First-principles data

GGA-PBEsol predicts that orthorhombic ZnSiN2 (space group Pna21) (+1.5% uniaxial strain along [100]) has a static dielectric constant of 9.7.